Crystal & Symmetry & Theory & Sr 4d partial density of states at the Fermi level per eV per Sr atom & In 5s partial density of states at the Fermi level per eV per In atom & In 5p partial density of states at the Fermi level per eV per In atom & Al 3p partial density of states at the Fermi level per eV per Al atom \\
\hline
SrIn$_{3}$Al intermetallic & I4mm, No. 107 & r2SCAN meta-GGA & 0.14 & 0.043 & 0.14 & 0.18 \\